First-principles data

mBEEF predicts that Cr2ZnC [R-3m] has a near-Fermi-level density of states (DOS, window half-width ≈ 0.2 eV) of 0.851 states/eV per atom and a Fermi-surface average of vF of 2.768 10⁵ m/s.